crystal; symmetry; system; functional; result
GaSbO4; C2/m, no. 12; sheared by +0.75% between the [010] and [001] axes; DFT-r2SCAN; "strain energy per atom 0.110 meV per atom; shear stress 0.386 GPa"
Sn2PtS3Se3; P3m1, no. 156; [1-100] axis strained uniaxially by +1%; r2SCAN+D3(BJ); "strain energy per atom 0.886 meV per atom; σ_uniaxial (tensile > 0) 1.243 GPa"